Crystal  Space group  Functional  Electronic density of states near the Fermi level (within about 0.2 eV) [states/eV per atom]  Arithmetic mean of the Voigt and Reuss shear moduli [GPa]  Hill-averaged Young's modulus [GPa]  Elastic modulus C$_{11}$ [GPa]  Elastic modulus C$_{12}$ [GPa]  Elastic modulus C$_{44}$ [GPa]
Nb6PtAg  Pm-3  GGA-PBEsol  1.175  83.07  219.3  382.1  113.6  59.61